We ran r2SCAN on HSE06 geometries on Ge on Si's site next to N on O's site in α-quartz SiO2 [P3221] (charge +1, spin 1, about C1 symmetry, nucleus: O with 2 Si at 1.58 to 1.63 Å, 2.65 Å from the atom with the most spin) and found that its CQ(¹⁷O) is -4.64 MHz and its spin density integrated over the atom's Voronoi cell is 0.038 electrons.